Simulation summary

- Ga-Zn-O in the amorphous phase (Ga:Zn at. ratio 1:1), O atom (bonded to 1 Ga and 2 Zn at 1.82 to 1.91 Å) (the lower in coupling of 2 such), pristine, quenched model 7: LAK on r2SCAN geometries (remark: such values missed their lab check; a learned potential made the glass; the sign means little, as η is near 1) NQCC C_Q for ¹⁷O -4.88 MHz
- a-InGaZnO (In:Ga:Zn = 3:2:1), O atom (bonded to 1 In, 1 Ga and 2 Zn at 1.87 to 2.16 Å), pristine, quenched model 4: LAK on r2SCAN geometries (remark: such values missed their lab check; a learned potential made the glass) NQCC C_Q for ¹⁷O 2.37 MHz
- In-Zn-O in the amorphous phase (In:Zn at. ratio 1:5), O atom (bonded to 4 Zn; 3.17 Å from the defect) at interstitial H (charge +1; as a hydroxyl; nearest metals Zn at 2.4 Å, Zn at 2.4 Å, Zn at 2.5 Å, Zn at 2.8 Å and Zn at 2.8 Å): HSE06 on r2SCAN geometries (remark: such values missed their lab check; a learned potential made the glass) NQCC C_Q for ¹⁷O 3.90 MHz
- Ga-Zn-O in the amorphous phase (Ga:Zn at. ratio 1:2), O atom (bonded to 4 Zn; 3.66 Å from the defect) at an O vacancy holding two H (charge +2; as one H on metal and a hydroxyl; the missing O was bonded to 1 Ga and 3 Zn; nearest metals Zn at 1.7 Å, Zn at 2.0 Å, Zn at 2.9 Å, Ga at 3.0 Å and Zn at 3.1 Å): LAK on r2SCAN geometries (remark: such values missed their lab check; a learned potential made the glass; includes a lasting rearrangement of the glass; the sign means little, as η is near 1) NQCC C_Q for ¹⁷O -2.06 MHz